Computed values

Compound & Symmetry & System & Theory & Remark & Directionally averaged hole effective mass (harmonic mean) [m_0] \\
\hline
C4F6 & R-3m, No. 166 & at 1.5 GPa & DFT-LDA & doubtful & 5.672 \\